crystal & space group & system & method & remark & result \\
\hline
non-crystalline In-Ga oxide of metal composition In:Ga = 1:1 & - & O atom (bonded to 1 In and 2 Ga; 3.72 Å from the defect) at interstitial H (charge +1; as a hydroxyl; nearest metals Ga at 2.4 Å, Ga at 2.4 Å, In at 2.8 Å, In at 2.9 Å and Ga at 3.0 Å) & DFT-r2SCAN & not checked against measurements; a learned potential made the glass; includes a lasting rearrangement of the glass; without the cell's charged background, about 0.2 eV higher per unit of positive charge; with the core hole its sign may differ & initial-state ΔBE(O 1s) vs. the O mean in the defect-free film 0.22 eV; initial-state contribution to the O 1s binding energy shift, referenced to the same atom with no defect present 0.11 eV \\
Aurivillius-phase Ta$_{2}$Bi$_{2}$SrO$_{9}$ & No. 36 & Ba-for-Ta substitution & r2SCAN with HSE06 band edges & the host's gap is unsure; the carriers probably lie mostly on the host's atoms & ε(+/−) − E$_{v}$ 1.08 eV; E$_{c}$ − ε(+/−) 2.68 eV; ε(−/3−) − E$_{v}$ 1.85 eV; E$_{c}$ − ε(−/3−) 1.92 eV \\
loss of one H atom from adsorbed CH$_{3}$CH$_{2}$I to the Mo(110) surface, leaving CH$_{2}$CH$_{2}$I* and H*, at an oxygen precoverage of 10.7 atoms per nm² & - & 1.12 nm² cell & rev-vdW-DF2 & this method missed its lab check on clean surfaces' barriers; the layer rearranges into a higher form than its reference, and a lower one may exist; the layer rearranges into a lower form than its reference; the layer has a lower arrangement that the search missed; the barrier may be too high, as the path starts above the reactants' lowest state; further bonds break past the saddle & reverse activation energy relative to the separately adsorbed products 0.82 eV \\
C atom in an interstitial position near the boundary between nitrided SiO$_{2}$ and 4H-SiC polar faces & - & 1.2 Å into the amorphous SiO2 from interface 1, the Si face, (0001), of 4H-SiC against nitrided SiO2, bonded to 1 C + 1 H at charge +2, bonded to 1 C + 1 H + 2 Si at charge -2 & DFT-HSE06 & one site in one model; the defect moves or rebonds away from this site & total spin moment in charge state +2 0.00 Bohr magnetons; nearest-neighbor distance of the C atom, to H, charge state +2 1.065 angstrom; q$_{IAO}$(C), charge state +2 -0.12 e \\
non-crystalline In-Zn oxide of metal composition In:Zn = 5:1 & - & O atom (neighbours Zn at 1.89 Å (which has 4 O), In at 2.07 Å (5 O), In at 2.14 Å (5 O), In at 2.34 Å (4 O); 2.79 Å from the defect) at an O vacancy (charge 0; the missing O was bonded to 3 In; nearest metals In at 1.5 Å, In at 1.9 Å, In at 2.7 Å, In at 2.8 Å and Zn at 2.9 Å) & r2SCAN ΔSCF & not checked against measurements; a learned potential made the glass & O 1s chemical shift in binding energy, referenced to the average of all O sites in the defect-free film 0.34 eV \\
tetragonal TiSrO$_{3}$ & No. 140 & Tc-for-Ti substitution, net spin 1 μB at charge +2 and 2 μB at charge +1 & DFT-r2SCAN & depends on the cell's size; may include a distortion of the host itself & mass-weighted structural difference ΔQ = (Σ m$_{i}$ ΔR_i²)^½ between charge states +2 and +1 1.35 amu^½ Å; maximum atomic displacement between charge states +2 and +1 0.07 angstrom \\
hydroxylated hexagonal La$_{2}$O$_{3}$(0001) (10.0 OH/nm²) & - & Si atom (in H2ISi; bonded to 2 H and I, and to O of the surface) of reacted SiH2I2 (split into H2ISi (on O) and I (on La)), coverage 0.83 per nm² & PBEsol ΔSCF on r2SCAN+rVV10 geometries & its lab check passed, but had no case like this; one of several forms of this termination; the surface is metastable, as it has a lower form; other products may be lower; a little less sure, as it converged slowly & binding energy E$_{b}$ of the silicon 2p3/2 level with respect to the vacuum level of the surface without adsorbates (calibrated to one measured line) 104.88 eV \\
BN & F-43m & Mn on B's site, charge -1, spin 5/2, about Td symmetry, nucleus: B with 4 N at 1.56 to 1.57 Å, 3.61 Å from the atom with the most spin, mean of 6 alike & DFT-HSE06 & - & C$_{Q}$(¹¹B) -0.17 MHz; integrated spin magnetization in the atom's Voronoi volume 0.001 electrons \\
the reaction Al(CH3)2Cl* + RuCl4* → Al(CH3)2Cl2* + RuCl3* on Al/Ru-terminated RuAl(110) & - & - & r2SCAN+rVV10//rev-vdW-DF2 & this method puts whole depositions too far uphill; a bond is so stretched that an adsorbate may be little more than its pieces; the slab's lower magnetic state isn't used & ΔE of reaction with adsorbates at infinite separation 0.71 eV \\
α-quartz SiO2 & P3221 & S on O's site next to interstitial O, charge -1, spin 1/2, about C1 symmetry, nucleus: O with 2 Si at 1.60 to 1.64 Å, 3.03 Å from the atom with the most spin & PBEsol on HSE06 geometries & this charge is never the stable one & isotropic ¹⁷O hyperfine constant A$_{iso}$ -2.43 MHz; axial component of the ¹⁷O hyperfine tensor, (A∥ − A$_{iso}$)/2 -1.57 MHz; e²qQ/h for ¹⁷O -5.48 MHz; integrated spin magnetization in the atom's Voronoi volume 0.011 electrons \\
the gas-phase oxidative addition PtCl2(CO)2 + Cl2 → PtCl4(CO)2 & - & - & transition-state theory with Eckart tunneling on PW6B95-D3(BJ)//ωB97X-D3(BJ) & the same calculation in ωB97M-V missed its lab check on rates; spin-contaminated; may be far slower at low pressure & log₁₀[k$_{∞}$(100 °C)/(cm³ molec⁻¹ s⁻¹)] -41.7; log₁₀[k$_{∞}$(200 °C)/(cm³ molec⁻¹ s⁻¹)] -35.7; log₁₀[k$_{∞}$(300 °C)/(cm³ molec⁻¹ s⁻¹)] -31.8; log₁₀[k$_{∞}$(400 °C)/(cm³ molec⁻¹ s⁻¹)] -29.1 \\
Hf on Mo's site in a stack of monoclinic HfO2(010) between Mo(110) electrodes with 5.6 more O per nm² & - & in the electrode's outer plane at interface 1, at a site bonded to 9 Mo + 2 O, 9.4×10¹³ per cm² & DFT-HSE06 & one site in one model & q$_{B}$(Hf), the net Bader charge 1.73 e \\
Si(001) with an overlayer of Al$_{2}$O$_{3}$ & - & Al atom (bonded to 5 O at 1.75 to 1.98 Å; 2.5 Å from the defect's centre; 2.0 Å into the amorphous Al2O3 from the interface) at an O vacancy with added 2 H (charge +2; 1.0 Å into the amorphous Al2O3 from the interface) in a stack & PBEsol ΔSCF on HSE06 geometries & atoms' shifts narrowly missed their lab check; one small model of the interface; includes a wider rearrangement of the stack; the passivant doesn't stay bonded at the defect; the frozen core made Al's shifts 12% off in test molecules & Al 2p CLS vs. mean BE inside defect-free a-Al$_{2}$O$_{3}$ 0.08 eV; Al 2p ΔBE (initial-state part, ref. mean BE inside a-Al$_{2}$O$_{3}$ without the defect) 0.51 eV; ΔBE(Al 2p), final-state component, w.r.t. avg. BE inside defect-free a-Al$_{2}$O$_{3}$ -0.43 eV \\
diamond (C) & - & substitutional Au, charge +1, spin 1, about C3v symmetry, nucleus: C with 3 C at 1.49 to 1.51 Å and 1 Au at 1.90 Å, 1.9 Å from the atom with the most spin, mean of 3 alike & DFT-HSE06 & - & ¹³C isotropic hyperfine parameter a$_{iso}$ 23.8 MHz; anisotropic ¹³C HFC A$_{aniso}$ (A∥ = A$_{iso}$ + 2A_aniso) 21.4 MHz; integrated spin magnetization in the atom's Voronoi volume 0.351 electrons; s-orbital spin population in the atom's PAW sphere 0.014 electrons; site-projected net spin of p character (PAW sphere) 0.233 electrons \\
RuSi & No. 221 & W interstitial & RPBE on r2SCAN geometries & not checked against measurements; it pushes an atom of Si off its site & heat of solution of W from bulk tungsten 7.59 eV \\
Cl-passivated Si(100) (2×1), one Cl per dimer atom, after 6.8 per nm² of Cl-to-F exchange & - & one impact of a neutral 25 eV Ar atom, incident along the normal, on a line that passes 1.31 Å from Si 2.5 Å below the top and 0.63 Å from Si 3.8 Å below the top, slab at 0 K, at the moment of the greatest force on the projectile & DFT-r2SCAN & not checked against measurements; one trajectory, not a mean & E$_{pot}$ relative to the resting slab plus the isolated projectile 10.25 eV \\
one adsorbed Ta atom on a (100)-oriented Cu substrate compressed by 1.5% along both in-plane directions & - & - & r2SCAN+rVV10 & not checked against measurements; functionals disagree on its spin & hopping barrier along the easiest diffusion direction 0.725 eV; adatom–substrate atom exchange barrier 0.808 eV \\
thermal ALD of CoSi$_{2}$ on Si-terminated CoSi$_{2}$(111) using CoCl$_{2}$(TMEDA) followed by SiH$_{3}$N(CH$_{3}$)$_{2}$ & - & doses: 10 Pa for 2 s then 100 Pa for 10 s, with 5 s purges, tmeda: tetramethylethylenediamine & a mean-field microkinetic model on RPBE//rev-vdW-DF2 (worse than guessing on published processes) & this model missed its lab check; growth from the precursor alone may be false; the precursor already loosens a ligand as it lands; the model has no sink for the precursor's carbon, so any that stays limits growth; some by-products' volatility is assumed; saturation is unsure, as dense layers rebuild the surface; no growth of CoSi2; that may be false, as this functional puts deposition too far uphill & net Si GPC at 300 °C -0.0061 atoms/nm² \\
the aqueous cleavage of the Si-Ge bond of Si(OH)2-Ge on an edge of a ten-atom cage cut from silicon and capped with H, as on a (100) face, with Si elsewhere (a cluster model of SiGe) by water & - & 3 further explicit waters, in pure water, associative path & LC-ωPBE-D3(BJ)/SMD//B3LYP-D4 & this method missed its lab check; ωB97M-V's barriers for Ge and SiGe are far above those from measured etch rates & Gibbs energy of activation at 25 °C taken as the largest increase from the reactants or any preceding minimum 68.0 kJ mol⁻¹; log10 of the pseudo-first-order Eyring rate constant per bond in s⁻¹ at 25 °C in pure water 0.9 \\
RhSi & No. 62 & La-for-Si substitution & optB86b-vdW on r2SCAN geometries & not checked against measurements; may not be converged with the cell's size & dissolution energy of La with elemental bulk La and Si as reference states 2.68 eV \\
amorphous In-Ga-Zn oxide (In:Ga:Zn = 3:2:1) & - & O atom (bonded to 2 In, 1 Ga and 1 Zn; 3.32 Å from the defect) at an O vacancy (charge +2; the missing O was bonded to 1 In, 2 Ga and 1 Zn; nearest metals In at 2.3 Å, Ga at 2.3 Å, Ga at 2.4 Å, Zn at 2.9 Å and Ga at 3.0 Å) & DFT-r2SCAN & such values missed their lab check; a learned potential made the glass & oxygen-17 quadrupolar coupling C_Q -2.71 MHz; EFG asymmetry parameter η 0.77 \\
amorphous GeSe & - & reaction Ge-Se + CH3OH → Ge-OCH3 + H-Se of one molecule with one Ge-Se bond, at one 2.4 Å bond picked as typical, with the attacked Ge bonded to 2 Se and 2 Ge, and the leaving Se to 2 Ge at an angle of 96° to the bond, before the molecule comes & r2SCAN+rVV10 & a learned potential made the glass & QTAIM charge of the attacked Ge center 0.44 e; Bader charge on the leaving Se atom -0.52 e \\
β-Si$_{3}$N$_{4}$ & - & Ag-for-Si substitution, charge 0, spin 3/2, about Cs symmetry, nucleus: Si with 4 N at 1.71 to 1.74 Å, 4.13 Å from the atom with the most spin, mean of 2 alike & DD-PBE0 on HSE06 geometries & the isotropic part lacks core polarization & ²⁹Si a$_{iso}$ 5.14 MHz; b(²⁹Si) (A∥ = a + 2b) -0.53 MHz \\
gas-phase oxidative addition Rh(C2H4)Cp + HF → RhH(C2H4)CpF & - & - & ωB97M-V//ωB97X-D3(BJ) & - & κ$_{Eckart}$ (highest TS, 100 °C) 2.2; κ$_{Eckart}$ (highest TS, 200 °C) 1.6; κ$_{Eckart}$ (highest TS, 300 °C) 1.4; κ$_{Eckart}$ (highest TS, 400 °C) 1.3 \\